DFT results

Within DFT (PBEsol), polar orthorhombic (Pca21) HfO2 with Lu on 6.25% of the cation sites and compensating vacancies on 1.56% of the O sites ((001) film, -2% epitaxial strain, one Hf30Lu2O63 SQS supercell) (remark: not checked against measurements) is found to have a unit-cell edge length a of 5.131 Å, a b lattice parameter of 4.928 Å and a lattice constant c of 5.136 Å. Within DFT (r2SCAN), sphalerite-structure GaN:(Li,P) with 8.33 at.% Li and 8.33 at.% P relative to all cations (cell and ions relaxed to zero stress, single Ga40Li4P4N48 SQS cell) (remark: not checked against measurements) is found to have a unit-cell edge length a of 4.463 Å.